According to r²SCAN, Tl₅Te₂Cl (I4/mcm, #140) has a mass per unit volume of 8.16 g cm⁻³ and an E_coh of 2.59 eV per atom.